DFT results

At the HSE06 hybrid DFT level, monoclinic Sn$_{2}$CdSeTe$_{2}$ (space group C2) shows a calculated VBM–CBM gap of 0.00 eV.
According to r2SCAN+rVV10, the (100) surface of Cs2MnF2Cl4 (space group I4/mmm) (6.9 Å film) has a highest spin moment of any atom of 2.659 μ_B.
At the HSE06 hybrid DFT level, the (100) face of baddeleyite-type HfO$_{2}$ (10.0 Å film) shows a specific surface energy of 1.81 J m-2.
At the DFT-LDA level, the neutral point defect Ga$_{\mathrm{i}}$ in orthorhombic ordered Sc$_{0.4}$Ga$_{0.2}$Al$_{0.4}$N (space group Imm2) (50-atom cell, from the pure elements) (remark: doubtful: it includes the strain energy of another functional's geometry) shows an energy of formation of 5.65 eV.
At the SevenNet-0 (machine-learned potential) level, a neutral Ba vacancy in BaAgGa6 (space group P4/mmm) (32-atom cell, from the pure elements) shows an energy of formation of 2.47 eV.
At the HISS level, the (001) surface of Ta2Cr (space group I4/mmm) (4.8 Å film) shows a calculated VBM–CBM gap of 0.00 eV.
According to r2SCAN meta-GGA, the neutral point defect V$_{\mathrm{Cr}}$ in tetragonal Ta$_{4}$WCr (space group P4/mmm) (24-atom cell) has a mean outward relaxation of the nearest neighbours around the defect of -0.023 Å and a largest displacement of a host atom of 0.040 Å.
According to HSE06 hybrid DFT, tetragonal Pt$_{4}$PdNi$_{5}$ (space group P4/mmm) has a magnetic moment per atom of 0.74 μB per atom.
At the SG4 level, the (11-20) surface of CaYS2 (space group P63/mmc) (9.7 Å film) shows a work function Φ of 2.41 eV.
According to SG4, the point defect Si$_{\mathrm{C}}$ in a sheet of Nb$_{2}$CSe$_{2}$ (1 in 9) has a D(E) averaged from about 0.4 eV below to about 0.4 eV above E$_{F}$ of 0.222 states/eV per atom.
At the SCAN+rVV10 level, the point defect Ge$_{\mathrm{C}}$ in monoclinic Ag$_{2}$CO$_{3}$ (space group P2$_{1}$/m) (1 in 6) (remark: doubtful: it includes the strain energy of another functional's geometry) shows a substitution energy of 0.22 eV.
According to r2SCAN meta-GGA, orthorhombic TaW$_{2}$Mo (space group Imm2) has a length of lattice vector a of 3.193 Å, a b-axis lattice constant of 4.519 Å and a unit cell dimension c of 9.021 Å.
At the TM level, the point defect Hg$_{\mathrm{Al}}$ (site 2 of 2) in tetragonal ordered Ga$_{0.25}$Al$_{0.75}$N (space group P$\bar{4}$m2) (1 in 24) shows a net magnetic moment of the simulation cell (spin only) of 1 μ_B and a highest spin moment of any atom of 0.124 μ_B.
According to HSE12s, the (10$\bar{1}$0) face of hexagonal Nb$_{2}$Cu$_{3}$Al (space group P6$_{3}$/mmc) (8.5 Å film) has a calculated VBM–CBM gap of 0.00 eV.
According to rVV10, monoclinic TlAu$_{3}$O$_{6}$ (space group C2/m) has a formation energy per atom of -0.43 eV per atom.
According to DFT-LDA, a film, in (11$\bar{2}$0) orientation, of ScAuIn (about 9 Å thick) has a work function Φ of 4.56 eV.
According to r2SCAN+D3(BJ), the point defect Cu$_{\mathrm{Ni}}$ in rhombohedral NiSe (space group R$\bar{3}$m) (1 in 14) has a substitution energy of 0.37 eV.
According to r2SCAN+SOC, the (10$\bar{1}$0) face of hexagonal Sc$_{6}$Sn$_{2}$Si (space group P$\bar{6}$2m) (6.6 Å film) has a work function Φ of 3.66 eV.
At the HSE06 hybrid DFT level, monoclinic Sr$_{2}$In$_{2}$Bi$_{2}$As (space group C2/m) shows a D(E) averaged from about 0.4 eV below to about 0.4 eV above E$_{F}$ of 0.271 states/eV per atom.
At the DFT (PBEsol) level, a two-dimensional crystal of rhombohedral NbSn$_{2}$S$_{6}$ (space group R$\bar{3}$) (2 layers) shows a D(E) averaged from about 0.2 eV below to about 0.2 eV above E$_{F}$ of 0.223 states/eV per atom.
According to DFT-LDA, the neutral point defect V$_{\mathrm{Ru}}$ (next to 2 Co and 10 Ru) in rhombohedral Ru$_{5}$Co (space group R32) (24-atom cell) has a D(E) averaged from about 0.4 eV below to about 0.4 eV above E$_{F}$ of 1.064 states/eV per atom and a highest spin moment of any atom of 0.002 μ_B.
At the r2SCAN meta-GGA level, the neutral point defect V$_{\mathrm{As}}$ (site 3 of 4) in monoclinic BeAs$_{2}$ (space group P2$_{1}$/c) (48-atom cell, As-rich) shows an energy of formation of 2.82 eV.
At the rVV10 level, monoclinic Sb$_{2}$SSeI$_{2}$ (space group Pm) shows a length of lattice vector a of 6.451 Å, a b-axis lattice constant of 4.179 Å, a unit cell dimension c of 7.608 Å, a density of 4.929 g/cm3, a mean NN distance of 2.829 Å and a ∠(a, c) of the conventional cell of 92.33 degrees.
According to BEEF-vdW, the point defect Sn$_{\mathrm{Sb}}$ in monoclinic In$_{3}$SbTe$_{6}$ (space group P2$_{1}$/m) (1 in 4) has a substitution energy of -0.36 eV.